Calculated properties

PtNi12Sb3 (P4/mmm, tetragonal), Co-for-Ni substitution (Co_Ni) (site 5 of 5), 8.33% Co-doped; r2SCAN; spin polarization ratio near the Fermi energy -33.69 %; cell spin magnetic moment 3.629 μB; maximum local spin moment 1.313 μB
InCoF6 (R-3); r2SCAN (remark: doubtful: the cell's symmetry or starting geometry may have kept it from a lower structure); spin polarization ratio near the Fermi energy -99.97 %
MnCo2Al (Fm-3m, cubic), Zr-for-Co substitution (Zr_Co), 1-in-16 replacement; PBEsol; spin polarization ratio near the Fermi energy 48.64 %; cell spin magnetic moment 33.16 μB; maximum local spin moment 2.652 μB
Fe2PtPdNi2 (P4/mmm, tetragonal), (110) slab, thickness t = 5.6 Å; r2SCAN (remark: doubtful); spin polarization ratio near the Fermi energy -69.67 %
NaOsOCl4 (C2/m, monoclinic); optB88-vdW (remark: doubtful); spin polarization ratio near the Fermi energy -3.74 %; maximum local spin moment 0.065 μB
CoNi5Cu4 (P4/mmm, tetragonal), (110) slab, thickness t = 3.5 Å; PBEsol (remark: doubtful); spin polarization ratio near the Fermi energy -69.08 %
Mn2Ga2Se5 (P-3m1); r²SCAN+rVV10 (remark: not the ground state; doubtful); spin polarization ratio near the Fermi energy 67.02 %
Ta2MoMn (P4/mmm, tetragonal), (110) slab, thickness t = 6.6 Å; PBEsol (remark: doubtful); spin polarization ratio near the Fermi energy -13.84 %